| formula | symmetry | case | method | remark | result |
|---|---|---|---|---|---|
| non-crystalline Ga-Zn oxide of metal composition Ga:Zn = 1:2 | - | Zn atom (neighbours O at 1.88, 1.95, 2.00 and 2.02 Å; nearest metal Ga at 2.56 Å; 3.62 Å from the defect) at an O vacancy holding one H (charge 0; as H on metal; the missing O was bonded to 1 Ga and 2 Zn; nearest metals Zn at 1.4 Å, Zn at 2.0 Å, Ga at 2.6 Å, Ga at 3.2 Å and Zn at 3.5 Å) | HSE06 on r²SCAN geometries | a learned potential made the glass; this form is never the stable one in HSE06 | net s spin on the atom (in its PAW sphere) -0.001 electrons; net p spin on the atom (in its PAW sphere) -0.002 electrons; net d spin on the atom (in its PAW sphere) 0.000 electrons |
| the aqueous cleavage of the Si-N bond of Si(NHSiH3)3-NH2 (a cluster model of silicon nitride) by HF with acetic acid | - | 3 further explicit waters, etchant at 1 mol/L, its parts already together, associative path | ωB97M-V/SMD//B3LYP-D4 | this method missed its lab check | Gibbs energy of the reactant complex relative to the separated reactants (25 °C) -13.0 kJ/mol; Gibbs energy of the first transition state relative to the separated reactants (Si-F forms, 25 °C) 7.2 kJ/mol; Gibbs energy of the intermediate relative to the separated reactants (adduct, 25 °C) -46.6 kJ/mol; Gibbs energy of the second transition state relative to the separated reactants (Si-N breaks, 25 °C) -22.8 kJ/mol; Gibbs energy of the product complex relative to the separated reactants (25 °C) -70.2 kJ/mol |
| 4-atom Sb cluster on CH3-terminated Si(111), with one CH3 per top-layer Si atom | - | lowest form found, unreacted with the surface | rev-vdW-DF2 | the same calculation in r2SCAN+rVV10 missed its lab check | binding energy per atom against isolated adatoms (positive if bound) 2.36 eV; binding energy per atom against free atoms (positive if bound) 2.51 eV; energy to split into adsorbed clusters of 2 and 2 atoms 2.95 eV |
| Li2PtGa | F-43m | - | PBEsol | not checked against measurements | electron-phonon coupling constant λ 0.407; transport electron-phonon coupling constant λ_tr 0.415; logarithmic average phonon energy ω_log 13.0 meV |
| AlN(10-10) with one NH2 adsorbed at each top-layer Al site and one H at each top-layer N site | - | surface N atom (bonded to 3 Al, and to Al of the adsorbate; 1.7 Å below the adsorbate-free surface's top heavy atom) beside the adsorbed product of the step N-H* + AlMe3 → N-AlMe2* + CH4, coverage 1.08 per nm² | r²SCAN+rVV10 | the product may have lower forms | shortest bond length N-Al 1.88 Å; longest bond length N-Al 1.90 Å; bond length N-Al (to the adsorbate) 1.94 Å |
| gas-phase reaction Al(CH2CHCH2)(N(CH3)2)2 → Al(N(CH3)2) + CH3N(CH3)CH2CHCH2 | - | - | r²SCAN+rVV10//PBE0-D3(BJ) | the same calculation in ωB97M-V missed its lab check on main-group barriers; the saddle lies below the separated products | activation enthalpy at 298 K (one step) 154.7 kJ/mol |
| isolated Rh adatom at an W-alloyed B-type step edge on Rh(111) (W in alternate edge sites) | - | - | PBEsol | the same calculation in r2SCAN+rVV10 missed its lab check on metal adatoms; the added element's arrangement is assumed | adsorption energy at the step's foot, from the free atom (negative if bound) -6.472 eV |
| gas-phase reaction Hf(OMe)4(PMe3) → Hf(OMe)4 + PMe3 | - | - | PBE0-D3(BJ) | not checked against measurements | bond dissociation enthalpy at 298 K 51.1 kJ/mol; reaction entropy at 298 K and 1 bar 143 J/(mol K) |
| low-density a-InGaZnO4 (5.24 g/cm³) with interstitial O | - | mean over sites, Fermi level at the conduction band minimum, against ½O2 | HISS | a learned potential made the glass; not checked against measurements, and a related check on crystals missed | formation energy (charge 0) 0.87 eV; formation energy (charge -2) -1.98 eV |
| gas-phase dissociative electron attachment e⁻ + MoCp(NH2) → Mo(NH2)⁻ + Cp | - | - | CCSD(T)//ωB97X-D3(BJ) | not checked against measurements | thermochemical threshold energy at 0 K 3.36 eV |
| F(ads) on the (Ni,Si)-terminated (111) face of NiSi | - | axes b < a < c, 1.3 F atoms/nm², most stable site | rev-vdW-DF2 | - | vibrational frequency of F in the fixed host (lowest of three modes) 125 cm⁻¹; vibrational frequency of F in the fixed host (middle of three modes) 140 cm⁻¹; vibrational frequency of F in the fixed host (highest of three modes) 614 cm⁻¹ |
| antipolar orthorhombic (Pbca) Hf0.5Zr0.5O2 with Ga on 6.25% of the cation sites and compensating vacancies on 1.56% of the O sites | - | clamped to the polar phase's (001) plane at +1% biaxial strain, in its own lowest orientation, one quasi-random Hf15Zr15Ga2O63 cell | HSE06 on r²SCAN+rVV10 geometries | not checked against measurements | computed band gap (counting any defect levels) 5.24 eV |
| amorphous In-Ga-Zn oxide (In:Ga:Zn = 5:1:3) | - | random O atom, defect-free | r²SCAN with half a core hole | such values missed their lab check; a learned potential made the glass | centroid of the O K-edge absorption (over 528 to 548 eV, with 1 eV broadening, calibrated to ZnO's measured peak, highest of 32 sites) 539.29 eV; scatter (1σ) of the centroid of the O K-edge absorption (over 32 sites) 0.29 eV; centroid of the O K-edge absorption (over 528 to 548 eV, with 1 eV broadening, calibrated to ZnO's measured peak, mean over the 3 sites where it's bonded to 2 In and 1 Ga) 538.76 eV; centroid of the O K-edge absorption (over 528 to 548 eV, with 1 eV broadening, calibrated to ZnO's measured peak, mean over the 3 sites where it's bonded to 2 In, 1 Ga and 1 Zn) 538.65 eV; centroid of the O K-edge absorption (over 528 to 548 eV, with 1 eV broadening, calibrated to ZnO's measured peak, mean over the 3 sites where it's bonded to 2 In and 1 Zn) 538.40 eV; centroid of the O K-edge absorption (over 528 to 548 eV, with 1 eV broadening, calibrated to ZnO's measured peak, mean over the 7 sites where it's bonded to 2 In and 2 Zn) 538.63 eV |
| freestanding (100)-oriented Hf0.5Zr0.5O2 thin film 6 cation layers thick, cut from the ferroelectric orthorhombic Pca2_1 phase | - | polar axis c, Hf and Zr in alternate planes, at +3% biaxial strain, bare | r²SCAN+rVV10 | this method missed its lab check; it may have no barrier to the lower form; only metastable | change from the bulk in the spacing between cation layers 1 and 2 (counted from the polarization's positive face) -4.4 %; change from the bulk in the spacing between cation layers 2 and 3 (counted from the polarization's positive face) 0.8 %; change from the bulk in the spacing between cation layers 3 and 4 (counted from the polarization's positive face) 0.5 %; change from the bulk in the spacing between cation layers 4 and 5 (counted from the polarization's positive face) 0.2 %; change from the bulk in the spacing between cation layers 5 and 6 (counted from the polarization's positive face) 5.9 % |
| free pair of neutral barium and tungsten atoms | - | lowest electronic state found, head-on collision, by centre-of-mass energy | scalar-relativistic Hartree-Fock | not checked against measurements; lacks spin-orbit coupling, which matters here | distance of closest approach (at 3 eV) 2.318 Å; distance of closest approach (at 10 eV) 1.899 Å; distance of closest approach (at 30 eV) 1.598 Å; distance of closest approach (at 100 eV) 1.290 Å |
| Si–C bond cleavage in the SiC or SiCO cluster model Si(OH)3-CH2SiH3 by OH⁻ in aqueous solution | - | no further explicit waters, etchant at 1 mol/L, associative path | ωB97M-V/SMD//B3LYP-D4 | this method missed its lab check; with so few waters the separated reactants lie too high, so the etchant seems too reactive | gas-phase electronic part of the Gibbs energy barrier at 25 °C 24.4 kJ/mol; continuum solvation part of the Gibbs energy barrier at 25 °C 58.6 kJ/mol; zero-point part of the Gibbs energy barrier at 25 °C -3.9 kJ/mol; thermal enthalpy part of the Gibbs energy barrier at 25 °C -2.8 kJ/mol; entropic (-TΔS) part of the Gibbs energy barrier at 25 °C 6.5 kJ/mol |
| α-cristobalite SiO2(101) with 4.9 single silanols per nm² | - | etch step (*O)SiF3 + CH2F2(g) → *OCH2F + SiF4(g) (CH2F2 breaking the last Si-O back bond; once the site has reacted with 2 HF), 1.63 nm² cell | rev-vdW-DF2//r²SCAN+rVV10 | r2SCAN+rVV10 missed its lab check on barriers | activation barrier (from the adsorbed state) 2.41 eV; transition-state energy (relative to the separated reactants) 2.05 eV; reverse barrier (from the adsorbed products) 2.51 eV |
| vacant Al site on the Al-terminated (001) facet of AuAl in the P21/m structure | - | ideal cut, lowest-energy termination, cell with β = 92° | r2SCAN | not checked against measurements; its lowest form is 2 × Al vacancy plus Al on Au's site plus Au on Al's site plus Al adatom; a lower form of the defect may exist; may depend on the cell's size; may not be converged with the cell's size; this ideal face wouldn't be stable in equilibrium | effective formation energy (against the bulk, stoichiometric crystal at 300 °C) -0.49 eV |
| carbon | Fd-3m, no. 227 | interstitial hydrogen atom neighboring an interstitial hydrogen atom, charge 0 | r2SCAN | such values missed their lab check | initial-state C 1s binding-energy shift from the perfect crystal (mean over 3 atoms 3.7 Å from the defect's centre) -0.16 eV |
| Co at the Σ5 (001) twist GB in fcc Cu | - | one solute atom per 0.64 nm² | PBEsol | only its sign in r2SCAN was checked against measurements | Rice-Wang change in the work of separation per solute atom (negative if embrittling) (solute at its most stable site on either fracture surface) -0.20 eV |
| gas-phase reaction LaMe3 + H2O → LaMe2(OH) + CH4 | - | - | CCSD(T)//PBE0-D3(BJ) | not checked against measurements | reaction enthalpy at 298 K -196.9 kJ/mol |
| SiO* dissociation to O* + Si* over Si-terminated CoSi2(111) | - | - | rev-vdW-DF2 | - | O-Si distance in the transition state (breaking bond) 2.51 Å; magnitude of the transition state's imaginary frequency (rigid slab) 152 cm-1; net Bader charge on the adsorbate in the transition state -0.95 e; zero-point correction to the forward barrier -0.03 eV |
| In-P bond oxidation by H2O2 + H3O⁺ (aqueous, In(OH)2(H2O)-PH2 cluster as a model for InP) | - | 3 further explicit waters, etchant at 1 mol/L, its parts already together, multistep oxidation | PBE0-D3(BJ)/SMD//B3LYP-D4 | this method missed its lab check; includes the metal's uptake of water; the metal may hold too few waters | Gibbs energy of the fourth transition state relative to the separated reactants (In-P breaks, 25 °C) -317.9 kJ/mol; Gibbs energy of the product complex relative to the separated reactants (25 °C) -357.8 kJ/mol |
| Mo(NH2)F6* → Mo(NH)F6* + H* on the Mo/N-terminated β-Mo2N(001) surface | - | - | r²SCAN+rVV10//rev-vdW-DF2 | the same calculation in rev-vdW-DF2 missed its lab check; may include the slab's own magnetism | activation barrier from the adsorbed reactant 1.37 eV |
| bare TiSi2 (001) substrate (C54 phase) | - | surface Ti atom (bonded to 8 Si, and to Cl of the adsorbate; level with the adsorbate-free surface's top heavy atom; one of 3 alike) beside intact adsorbed Si2Cl6, coverage 0.64 per nm² | RPBE ΔSCF on r²SCAN+rVV10 geometries | its lab check passed, but had no case like this; the thin slab distorts; the surface is metastable, as it has a lower form; partly dissociated, with a bond stretched by over 18%; its calibration, in a metal, may not carry over; at best metastable, as a reacted form is lower; a bond of the surface opens | core-level Ti 2p3/2 binding energy (from the Fermi level, calibrated to one measured line) 453.93 eV |
| near-interface Si dangling-bond defect (two Ge neighbors, one O neighbor) in HfO2/SiO2/strained Si0.75Ge0.25(001) (lattice-matched in plane to Si) | - | 0.4 Å into the Si0.75Ge0.25 from interface 4, the lower (001) face of Si0.75Ge0.25 against SiO2, total charge 0, reaction: Si-H → bare Si + H on a nearby anion | RPBE | one path at one site in one model; no saddle lies above both ends; the same calculation in HSE06 missed its lab check | forward barrier 2.29 eV |
| gaseous Mg(tBu)Cl | - | name: (tert-butyl)chloromagnesium | ωB97X-D3(BJ) | - | zero-point energy 3.317 eV |
| electron attachment to an isolated CF3CF2CH3 molecule with dissociation into neutral C2F5 and the CH3⁻ anion | - | parent molecule: 1,1,1,2,2-pentafluoropropane | PBE0-D3(BJ)//ωB97X-D3(BJ) | not checked against measurements | thermochemical threshold energy at 0 K 4.14 eV |
| gas-phase dissociation SnHMe⁻ → SnMe⁻ + H | - | - | ωB97M-V//ωB97X-D3(BJ) | not checked against measurements | dissociation energy at 0 K 2.68 eV |
| (0001) surface of LaF3 | - | reaction La* + 3 F* + 2 SiI4(g) → La vacancy + LaFI2(g) + 2 SiFI3(g) at a top La atom (originally bonded to 9 F), 1.33 nm² cell | RPBE//r²SCAN+rVV10 | r2SCAN+rVV10 missed its lab check on which materials etch | overall reaction energy per atom removed 2.31 eV |
| reaction MoH2Cp2(g) + 2 SiHCl3(g) + 2 H2(g) → MoSi2(s) + 2 CpH(g) + 6 HCl(g) | - | - | ωB97M(2) with measured sublimation enthalpies and rev-vdW-DF2's formation energy of the solid | the same calculation in ωB97M-V missed its lab check | reaction enthalpy at 298 K 3.26 eV |
| one indium atom on an unsupported 1H-WSe2 monolayer with two neighbouring columns of selenium removed | - | - | HSE06+rVV10 on r²SCAN+rVV10 geometries | the same calculation in r2SCAN+rVV10 missed its lab check; the highest hop lies on one face, not in the crossing | energy relative to the free atom (at the transition state for passing through) -1.76 eV; energy relative to an adatom on the pristine sheet (at the transition state for passing through) -0.89 eV |